First-principles data

tetradymite-type Bi2Te2Se (R-3m), Ge replacing Te, site fraction 1/14
functional: r2SCAN+D3(BJ)
a: 4.294 Å
cell parameter along the c axis: 30.44 Å
avg. dopant–NN distance (3 neighbors): 2.823 Å
volumetric strain based on volume per atom: -2.207 %